First-principles data

crystal	space group	system	functional	effective mass of electrons [m0]
Ge2N8Si3Sn	Pm, no. 6	-	DFT (r2SCAN)	0.36
Ge3N8Zr3	Imm2, no. 44	uniaxial [001] strain of -1%	DFT (PBE)	0.25
ordered W0.5Mo0.5S2	-	2D form	GFN1-xTB (tight binding)	0.49
AlGaIn2S6	R3, no. 146	-	DFT-LDA	0.08
cubic BH4K	F-43m, no. 216	-	DFT (PBE)	0.69
Ga3AlO6	Cm	-1.5% biaxial strain in the (010) plane	DFT (PBEsol)	0.28
Cd2MgS4Zn	P3m1, no. 156	uniaxial [1-100] strain of +1%	DFT (r2SCAN)	0.20
Zn3CdSn2O8	Pm	-3.6% uniaxial strain along [001]	AM05	0.16